Tc2O3F3 [R-3] | DFT-r2SCAN | Tc-4d N(EF) per eV per Tc atom 0.87 | O-2p N(EF) per eV per O atom 0.28 | F-2p N(EF) per eV per F atom 0.058
BaSrS2 [R-3m] | DFT-HSE06 | calculated VBM–CBM gap 3.2 eV
Tl2CeBr6 [R-3, rhombohedral] | r²SCAN with spin–orbit coupling | r2SCAN band gap with spin-orbit coupling 1.26 eV
Cs3PaSn2Te6 [C2/m, monoclinic] | r²SCAN+rVV10 | E_form -1.0 eV/atom